Computed values

We ran SevenNet-l3i5 (machine-learned potential) on ThGeTe in I4/mmm and found that its incompressibility is 64 GPa. When Ga6P3Sb2As in Pm is calculated with GGA-PBEsol, the incompressibility is 68 GPa. When ordered Cd0.75Zn0.25Se0.25S0.75 in Pmm2 is calculated with PET-OMat-S+D3(BJ) (machine-learned potential), the incompressibility is 59 GPa. We ran GGA-PBE on Na3S2O in P3 (remark: doubtful: the cell is unstable against strain in DFT) and found that its incompressibility is 30 GPa. When Li3PSe4 in I-42m is calculated with PET-OMAD-S+D3(BJ) (machine-learned potential), the incompressibility is 33 GPa. When Al5InAs5P in Cm is calculated with PET-OMat-S (machine-learned potential), the incompressibility is 66 GPa. We ran PET-OMat-S (machine-learned potential) on RhCo2 in P3m1 and found that its incompressibility is 172 GPa. When Li2GeSe2S in Cc is calculated with PET-MAD-S 1.6 (machine-learned potential), the incompressibility is 32 GPa. When ordered Mg0.8Zn0.2O in C2/m is calculated with rigid-ion Morse (force field), the incompressibility is 172 GPa. We ran PET-OMAD-S (machine-learned potential) on ZnSiN2 in R3m and found that its incompressibility is 181 GPa. When Ti2TaWN2 in P4mm is calculated with GGA-PBEsol, the incompressibility is 239 GPa. We ran PET-OMat-S (machine-learned potential) on TiW4 in C2/m and found that its incompressibility is 251 GPa. When YCuAsP in P4/nmm is calculated with PET-OMAD-S (machine-learned potential), the incompressibility is 104 GPa. We ran SevenNet-l3i5 (machine-learned potential) on WMoGeSi3 in Amm2 and found that its incompressibility is 216 GPa. When ordered WSe1.25Te0.75 in P3m1 is calculated with PBE+D3(BJ), the incompressibility is 55 GPa. We ran PET-OMat-S (machine-learned potential) on LiBC5 in Amm2 and found that its incompressibility is 129 GPa. We ran r²SCAN on ordered Sn0.5Ge0.5O2 in P21/c and found that its incompressibility is 252 GPa. When TiMoCS in P-6m2 is calculated with GGA-PBE, the incompressibility is 190 GPa. We ran MACE-MPA-0 (machine-learned potential) on Cd2TiSnO6 in R3 and found that its incompressibility is 135 GPa. We ran GGA-PBEsol on TiNiSi in F-43m and found that its incompressibility is 171 GPa. When Li2ScAg2 in C2/m is calculated with PET-OMAD-S (machine-learned potential), the incompressibility is 54 GPa. We ran PET-OMat-S (machine-learned potential) on ordered Ge1.5Si1.5N4 in R-3m and found that its incompressibility is 251 GPa. When Ti3Co2NiGe3 in Amm2 is calculated with SevenNet-0 (machine-learned potential), the incompressibility is 159 GPa. When SnGe2Si21 in Cmm2 is calculated with GFN1-xTB (tight binding), the incompressibility is 77 GPa.